[r2SCAN meta-GGA] trigonal NiCuZn3Sb3 [#156]: bulk modulus K = 78 GPa
[r2SCAN meta-GGA] ScCoPb [P63/mmc]: bulk modulus K = 85 GPa
[r2SCAN meta-GGA] fluorite-type PtSn2 [Fm-3m]: bulk modulus K = 106 GPa
[r2SCAN meta-GGA] tetragonal Au3Zn [#139]: bulk modulus K = 147 GPa
[r2SCAN+rVV10] cubic K3Bi: bulk modulus K = 14 GPa
[DFT (PBE)] hexagonal LiB9 [#194]: bulk modulus K = 167 GPa
[r2SCAN+rVV10] rhombohedral HoOCl [#166]: bulk modulus K = 45 GPa
[r2SCAN meta-GGA] Hf4Os5Sn [R-3m]: bulk modulus K = 238 GPa
[DFT (PBE)] ErMg2 Laves phase: bulk modulus K = 44 GPa
[r2SCAN meta-GGA] hexagonal SrGaSn [#187]: bulk modulus K = 43 GPa
[r2SCAN meta-GGA] cubic ScRuPtAl [#216]: bulk modulus K = 188 GPa
[r2SCAN+rVV10] triclinic Mg8O7F2 [#2]: bulk modulus K = 128 GPa
[r2SCAN meta-GGA] monoclinic Lu2PaS4 [#10], treated as non-magnetic: bulk modulus K = 79 GPa
[r2SCAN meta-GGA] orthorhombic LaRu2B2 [#70], treated as non-magnetic: bulk modulus K = 177 GPa
[r2SCAN meta-GGA] rhombohedral EuZr2NbN4 [#166]: bulk modulus K = 223 GPa
[r2SCAN meta-GGA] cubic TaCo [#221]: bulk modulus K = 221 GPa
[r2SCAN meta-GGA] Ti3NbHg2C2 [P3m1]: bulk modulus K = 145 GPa
[r2SCAN meta-GGA] tetragonal La3Co2Si2N3 [#139]: bulk modulus K = 151 GPa
[r2SCAN meta-GGA] tetragonal RbHg2F6 [#83]: bulk modulus K = 14 GPa
[r2SCAN meta-GGA] cubic Cs3AlBrCl5 [#216]: bulk modulus K = 15 GPa
[r2SCAN+rVV10] tetragonal LaZnSb2 [#129]: bulk modulus K = 58 GPa
[r2SCAN meta-GGA] rhombohedral Ti5Hg2C3 [#166]: bulk modulus K = 153 GPa
[r2SCAN meta-GGA] tetragonal NbNi2 [#139]: bulk modulus K = 218 GPa
[r2SCAN+rVV10] Tl2SeO4 [C2]: bulk modulus K = 33 GPa